First-principles data

ScYO3 [P63/mmc], at 3 GPa / PET-OMat-S+D3(BJ) (machine-learned potential) / volume 13.7 Å³/atom
InN [F-43m] / PBE+D3(BJ) / bulk modulus 128 GPa; vs measured: InN (wurtzite, P63mc): bulk modulus = 144 GPa (X-ray diffraction)
ordered YRuGe0.5Si0.5 [No. 31], +1% [100] uniaxial strain / PET-OMat-S (machine-learned potential) / volume 18.5 Å³/atom
zinc-blende cadmium telluride [No. 216], uniaxially strained by +3.6% along [001], zero transverse strain / B3LYP+D3(BJ) / calculated band gap 1.71 eV; vs measured: unstrained CdTe (zinc blende, F-43m): band gap = 1.5 eV
Ba2MnMoO6 [No. 225], +4.5% (001) biaxial strain / RPBE / net magnetic moment 0.43 μB/atom
ordered CdSe0.5Te0.5 [No. 156], lattice fixed to that of Hg2SeTe / PBE0 / calculated band gap 1.45 eV
ferroelectric LiTaO3 [R3c] / DFT (PBEsol) / static dielectric constant 40.4; vs measured: static permittivity = 47 (298 K)
titanium orthosilicate (TiSiO4) [No. 3], +1.2% (001) biaxial strain / DFT (PBE) / longest distance from Ti to its first shell of neighbours 1.832 Å / strain normal to the (001) plane -0.678 %
HfZr2TaMo2 [No. 44] / DFT (PBEsol) / density of states within about 0.2 eV of the Fermi level 1.070 states/eV per atom
Na2VAlO4 [C2/m], spins ferromagnetic / DFT-LDA / net magnetic moment 0.25 μB/atom
Rb3Ca2Cl7 [No. 139], +2% (110) biaxial strain / PET-MAD-S 1.6 (machine-learned potential) / volume 33.1 Å³/atom
YScAl2O6 [No. 14] / DFT (PBEsol) (remark: doubtful) / formation energy -3.15 eV/atom